First-principles data

crystal; method; remark; reaction enthalpy ΔH_r at T = 298 K [kJ/mol]; G(products) − G(reactants) at 298 K and 1 bar [kJ/mol]; G(products) − G(reactants) at 500 K and 1 bar [kJ/mol]; G(products) − G(reactants) at 700 K and 1 bar [kJ/mol]
the gas-phase reaction Zr(OEt)4 + NH3 → Zr(NH2)(OEt)3 + EtOH; ωB97M-V//PBE0-D3(BJ); not checked against measurements; 78.4; 66; 54; 42